According to transition-state theory on rev-vdW-DF2//r2SCAN+rVV10, the reaction MoO2Cl2 → MoOCl2* + O* at a full inhibitor layer of aniline (bound by aniline → C6H6N* + ½ H2; 2.0 per nm²), less one molecule per cell, on bare Co(0001) (1.47 nm² cell, gas at 10 Pa) (remark: not checked against measurements; no saddle was found; the inhibitors move aside, over an unknown barrier; the product can fall back, so it assumes a further step that takes 1 s; the products lie above the transition state; with estimated vibrations) has a log10 of the net turnover frequency in s⁻¹ at 250 °C, neglecting competing reactions of -6.8, a log10 of the net turnover frequency in s⁻¹ at 400 °C, neglecting competing reactions of -5.3 and a log10 of the net turnover frequency in s⁻¹ at 550 °C, neglecting competing reactions of -4.3.

At the ωB97M-V/SMD//B3LYP-D4 level, the aqueous cleavage of the Ge-Si bond of GeH3-SiH3 (a cluster model of SiGe) by water (3 further explicit waters, in pure water, direct path with no adduct) (remark: this method missed its lab check) shows an electronic energy ΔE of the prereaction complex referenced to the free reactants of -17.0 kJ mol⁻¹, an electronic energy of the first transition state relative to the separated reactants (Ge-O forms and Ge-Si breaks) of 163.2 kJ/mol, an intermediate's electronic energy (after bond scission and attachment of a new group to the center) referenced to the reactants at infinite separation of 147.9 kJ mol⁻¹, a ΔE_elec of transition state TS2 (2-fold H transfer) vs. separated reactants of 160.1 kJ mol⁻¹ and an E_el(product complex) − E_el(separated reactants) of -13.1 kJ mol⁻¹.

At the DFT-HSE06 level, wz-ZnO with a cation-site Sr concentration of 25% (σ = 0, monodomain, single SQS configuration, Zn₃₆Sr₁₂O₄₈) (remark: not checked against measurements) shows an elastic constant C11 of 149 GPa, an elastic constant C12 of 90 GPa, an elastic constant C13 of 85 GPa, an elastic constant C33 of 147 GPa and an elastic constant C44 of 31 GPa.

At the rev-vdW-DF2 level, CHCHCHC adsorbed on the Rh (111) facet (remark: this method missed its lab check) shows a formation energy referenced to gas-phase CH₄ and H₂ of 3.70 eV.

At the r2SCAN ΔSCF on r2SCAN+rVV10 geometries level, a Cl atom (bonded to Al, and to Si of the surface) of intact adsorbed AlMe2Cl on adsorbate-free Si(100) with buckled Si-Si dimers in a p(2×2) arrangement (surface concentration Γ = 0.85 nm⁻²) (remark: its lab check passed, but had no case like this; partly dissociated, with a bond stretched by over 18%; at best metastable, as a reacted form is lower) shows a Cl 2p3/2 binding energy (referenced to the vacuum level of the adsorbate-free surface, calibrated to one measured line) of 204.60 eV.

According to DFT-PBEsol, H at the coincidence interface of Cu(111) with bcc Ta(110) (one solute atom per 0.78 nm², matched at 14:10 surface cells, rotated by 10.2°, Ta strained by 3.1% and -2.7%) (remark: not checked against measurements; an idealized interface, with no sites tried inside the Ta) has a solute trapping energy at the most stable trap site relative to an interstitial site in bulk Cu, negative if trapped of -0.69 eV.

At the HSE06 on r2SCAN+rVV10 geometries level, rock salt ZnO with Cd on 16.7% of the cation sites (stress-free, one quasi-random Zn40Cd8O48 cell) (remark: this method missed its lab check) shows a calculated energy gap (counting any defect levels) of 2.08 eV.

At the PBEsol + Boltzmann transport with electron-phonon scattering level, B2 YAu (remark: the same calculation in r2SCAN missed its lab check on Hall coefficients for a constant mean free path) shows a normal Hall coefficient at 295 K (low field, negative for n-type conduction) of 0.706 ×10⁻¹⁰ m³/C and a phonon-limited Hall mobility μ_H at 295 K of 2.5 cm²/Vs.

According to DFT-HSE06, a La_Zr center in monoclinic ZrO₂ [P2₁/c] (charge 0, spin 1/2, about C1 symmetry, nucleus: Zr with 7 O at 2.01 to 2.34 Å, 2.12 Å from the atom with the most spin) (remark: a lower, rearranged state exists; the isotropic part is numerically unsure by about 3 MHz; the isotropic part lacks core polarization) has a zirconium-91 principal hyperfine coupling (smallest in magnitude) of 13.5 MHz, an intermediate-magnitude principal value of the ⁹¹Zr hyperfine tensor of 16.0 MHz and a ⁹¹Zr hyperfine interaction tensor eigenvalue of greatest magnitude of 17.6 MHz.

At the ωB97X-D3(BJ) level, gaseous IrH2⁻ (singlet, anion of: iridium dihydride) (remark: a ground state's spin is unsure) shows a harmonic wave number ν̃ of vibration 1 of 3 in order of increasing energy of 648 cm^-1, a harmonic wave number ν̃ of vibration 2 of 3 in order of increasing energy of 2261 cm^-1 and a harmonic wave number ν̃ of vibration 3 of 3 in order of increasing energy of 2298 cm^-1.

According to DFT-PBEsol, wz-Al₀.₇₅Sc₀.₂₅N with a cation-site In concentration of 2.08% (fully relaxed, single Al₃₅Sc₁₂InN₄₈ SQS) (remark: the same calculation in r2SCAN+rVV10 missed its lab check) has a high-frequency dielectric constant perpendicular to the c axis of 5.25 and an ε_∞,∥ of 5.53.

At the rev-vdW-DF2 level, O atom adsorbed on the Al-terminated Al₃Ta(110) surface shows a net Bader charge of the adsorbate of -1.63 e, a ΔΦ upon adsorption (1 adsorbate per 1.4 nm²) of 0.02 eV and an ω_max of the adsorbate (harmonic) of 598 cm^-1.

According to B3LYP-D4/C-PCM with no outer waters, the [OsO₄] species in an aqueous medium (tetrahedral shape, 2S + 1 = 1) has a bond distance between osmium and the oxo oxygen of 1.704 Å.

At the ωB97M-V/SMD//B3LYP-D4 level, Si-O bond breaking by F⁻ in the water-solvated Si(CH₃)₂(OH)-OSiH₃ cluster model of a low-dielectric-constant organosilicate (3 added explicit waters, c(etchant) = 1 mol/L, along the associative path) (remark: this method missed its lab check) shows an electronic energy ΔE of the prereaction complex referenced to the free reactants of -46.1 kJ mol⁻¹, an electronic energy of TS1 (Si–F bond formation) relative to the isolated reactants of -3.9 kJ mol⁻¹, an E_elec rel. to isolated reactants (INT, adduct) of -16.8 kJ mol⁻¹, a TS2 electronic energy (Si-O bond breaks, vs. free reactants) of -0.2 kJ mol⁻¹ and an E_el(product complex) − E_el(separated reactants) of -24.5 kJ mol⁻¹.

According to DFT (LDA), antipolar orthorhombic (Pbca) ZrO2 with Gd on 6.25% of the cation sites and compensating vacancies on 1.56% of the O sites (clamped to the polar phase's (001) plane at -2% biaxial strain, in its own lowest orientation, one quasi-random Zr30Gd2O63 cell) (remark: not checked against measurements) has a ΔE relative to the polar Pca2_1 film of -37.6 meV per formula unit.

At the harmonic transition-state theory on RPBE//rev-vdW-DF2 level, the reaction Ti(N(CH3)2)2Cl2* + AlCl2* → Ti(N(CH3)2)2Cl* + AlCl3* on Al-terminated Al3Ti(110) shows a log10 of the site-normalized forward rate constant in s⁻¹ at unit coverages, 200 °C of 7.1, a log10 of the site-normalized forward rate constant in s⁻¹ at unit coverages, 300 °C of 8.0, a log10 of the site-normalized forward rate constant in s⁻¹ at unit coverages, 400 °C of 8.7 and a base-10 logarithm of the per-site reverse rate constant in s⁻¹ at 300 °C and unit coverages of 4.1.

At the rev-vdW-DF2 level, the reaction Ru(acac)3* → Ru(acac)2* + acac* on Ru(0001) precovered with 0.6 acac per nm² (1.59 nm² cell, acac: acetylacetonate) (remark: this method missed its lab check on clean surfaces' barriers; the barrier may be too high, as the path starts above the reactants' lowest state; DFT didn't follow the whole path) shows an E_TS − E_IS, with the adsorbed reactant as initial state of 1.13 eV.

According to DFT-r2SCAN, the Si_In–Hᵢ center in bixbyite In₂O₃ (charge +2, C1 symmetry, local vibrational mode: the 4th highest of 7, mainly a stretch of O-Si) (remark: its lab check passed, but had no case like this) has a mode frequency (harmonic) of 811 cm^-1, a harmonic vibrational frequency with silicon-30 substituted for the defect's silicon-28 atom of 802 cm^-1 and a harmonic frequency ω with an O atom 1.67 Å away from the defect's Si labeled as ¹⁸O instead of ¹⁶O of 786 cm^-1.

According to DFT-PBEsol, a Geᵢ center in zinc-blende GaAs (most stable configuration on the diffusion path) (remark: the same calculation in r2SCAN missed its lab check) has an isotropic elastic dipole in charge state +2 with the Fermi level at the VBM (positive for lattice expansion) of 9.9 eV.

At the rev-vdW-DF2 level, the reaction SiClOC(CH3)(CHC(CH3)(O))* → acac* + SiCl* on Sc/Si-terminated ScSi(010) (axes c < a < b) (acac: acetylacetonate) (remark: not checked against measurements; the program warned about an electronic state; a bond is so stretched that an adsorbate may be little more than its pieces) shows a reaction energy with each species adsorbed separately of -0.53 eV.

At the r2SCAN+rVV10 level, initially clean Al(110) after adsorption of 2.2 I atoms per nm² (0.90 nm² supercell) (remark: this method missed its lab check on level shifts) shows an E_vac − E_F of 4.34 eV and a work-function difference, modified minus unmodified surface of 0.16 eV.

According to r2SCAN+rVV10, titanium-doped tetragonal-phase HfO₂ (P42/nmc), doping level 6.25% of cation sites (-1% biaxial strain relative to the polar phase's (001) plane, lowest-energy orientation for this phase, one Hf₃₀Ti₂O₆₄ SQS cell) (remark: not checked against measurements; the tetragonal cell is distorted, and is tetragonal only on average) has a ⟨ε_∞⟩ of 4.82.

According to LAK on r2SCAN geometries, an O atom (neighbours Ga at 1.85 Å (which has 3 O), Ga at 1.87 Å (5 O), Ga at 1.99 Å (6 O); 2.9 Å from the defect) at an O vacancy holding one H (charge 0; as H on metal; the missing O was bonded to 3 Ga; nearest metals Ga at 1.6 Å, Ga at 1.8 Å, Ga at 2.0 Å, Ga at 3.2 Å and Ga at 3.4 Å) in amorphous Ga₂O₃ (remark: a learned potential made the glass; this form is never the stable one in HSE06) has an integrated s spin density within the atom's PAW sphere of 0.006 electrons and a l = 1 projected spin population in the atom's PAW augmentation sphere of 0.065 electrons.

According to HSE06 (partly with r2SCAN force constants) + T-matrix and Boltzmann transport, an As_In center in ZnInGaO₄ [R3m] (ordered host, 1×10²⁰ defects per cm³ in charge state +2, excluding free-carrier scattering) (remark: the same calculation in r2SCAN missed its lab check on dopants that give free carriers; the defect's scattering is probably a little low; the real, disordered material conducts heat much less well) has an in-plane (⊥ c) lattice thermal conductivity at 300 K of 23.9 W/(m K) and a lattice thermal conductivity along the c axis at 300 K of 17.5 W/(m K).